First-principles data

At the ωB97M-V//ωB97X-D3(BJ) level, the gas-phase dissociation CrCp(CO)2(NO)⁺ → CrCp(CO)2⁺ + NO (remark: not checked against measurements; far from the other functionals; the double hybrid and the other functionals disagree; spin-contaminated) shows a reaction energy for dissociation at 0 K of 1.35 eV. According to ωB97M-V//ωB97X-D3(BJ), the gas-phase dissociation La(OAc)3⁺ (rearranged) → La(OAc)2 + OAc⁺ (rearranged) (remark: not checked against measurements) has a reaction energy for dissociation at 0 K of 4.30 eV. At the ωB97M-V//ωB97X-D3(BJ) level, the gas-phase dissociation MoO2H(iPr-amd)⁻ → Mo(O)H(iPr-amd)⁻ + O (iPr-amd: N,N'-diisopropylacetamidinato) (remark: not checked against measurements) shows a reaction energy for dissociation at 0 K of 6.54 eV. According to ωB97M-V//ωB97X-D3(BJ), the gas-phase dissociation PtHMe(cod)⁺ → PtMe(cod) + H⁺ (cod: 1,5-cyclooctadiene) (remark: not checked against measurements) has a reaction energy for dissociation at 0 K of 9.16 eV. At the ωB97M-V//ωB97X-D3(BJ) level, the gas-phase dissociation As(NEtMe)2(OH)⁺ → As(NEtMe)2⁺ + OH (remark: not checked against measurements) shows a reaction energy for dissociation at 0 K of 2.05 eV. According to ωB97M-V//ωB97X-D3(BJ), the gas-phase dissociation CuCl(NMe3)⁻ (in loosely held pieces) → CuCl⁻ + NMe3 (remark: not checked against measurements; the ion is at best metastable; a dipole-bound anion wouldn't show in this basis) has a reaction energy for dissociation at 0 K of 0.20 eV. According to ωB97M-V//ωB97X-D3(BJ), the gas-phase dissociation Nb(tBu)Cl4⁺ (in loosely held pieces) → Nb(tBu)Cl3⁺ + Cl (remark: not checked against measurements) has a reaction energy for dissociation at 0 K of 2.61 eV. According to ωB97M-V//ωB97X-D3(BJ), the Cr(CO)2⁻ + C6H6 dissociation channel of gas-phase Cr(C6H6)(CO)2⁻ (remark: not checked against measurements; a ground state's spin is unsure; spin-contaminated) has a reaction energy for dissociation at 0 K of 2.03 eV. According to ωB97M-V//ωB97X-D3(BJ), the gas-phase dissociation V(OH)(OEt)3⁻ → V(OH)(OEt)2 + OEt⁻ (remark: not checked against measurements) has a reaction energy for dissociation at 0 K of 3.26 eV. According to ωB97M-V//ωB97X-D3(BJ), the gas-phase dissociation YCp2(SiH3)⁻ → YCp2⁻ + SiH3 (remark: not checked against measurements; spin-contaminated) has a reaction energy for dissociation at 0 K of 3.12 eV. According to ωB97M-V//ωB97X-D3(BJ), the gas-phase dissociation MoCl3(NCMe)⁻ (rearranged) → MoCl2(NCMe) + Cl⁻ (NCMe: acetonitrile) (remark: not checked against measurements; the ion may have a lower form) has a reaction energy for dissociation at 0 K of 2.03 eV. At the ωB97M-V//ωB97X-D3(BJ) level, the gas-phase dissociation Mg(NEtMe)2⁻ → Mg(NEtMe)⁻ + NEtMe (remark: not checked against measurements) shows a reaction energy for dissociation at 0 K of 2.04 eV.